Simulation summary

intermetallic Y2MnCo3 (01-12) surface (space group R-3m, #166)
functional: r2SCAN
work function: 3.21 eV

intermetallic Li2Ag (11-21) surface (space group P6/mmm, #191)
functional: PBEsol
work function: 2.99 eV

intermetallic HfTiNb4 (110) surface (space group P4/mmm, #123)
functional: r2SCAN
work function: 4.51 eV

dysprosium nickel boride DyNiB4 (space group Pbam, #55), (041) surface, non-spin-polarized
functional: r2SCAN
work function: 3.94 eV

Er3Fe2C3 (space group Pnma), (100) surface
functional: r2SCAN
work function: 3.41 eV

titanium rhenium nitride TiRe4N3 (space group P6_3/mmc, #194), (0001) surface
functional: r2SCAN
work function: 5.73 eV

intermetallic CaMg2Rh (011) surface (space group Pnma, #62)
functional: r2SCAN
work function: 2.82 eV

intermetallic Zr6WRe2 (131) surface (space group Cmcm, #63)
functional: r2SCAN
work function: 3.21 eV

TiW (space group Cmmm), (010) surface
functional: r2SCAN
work function: 4.58 eV

NaAl4W3Re4O27 (space group P21), (101) surface
functional: r2SCAN
work function: 5.68 eV

Co2P (dicobalt phosphide) (space group Fm-3m, #225), (210) surface, non-spin-polarized
functional: r2SCAN
work function: 5.05 eV

antiperovskite Ba3SnO (110) surface
functional: r2SCAN+rVV10
work function: 1.70 eV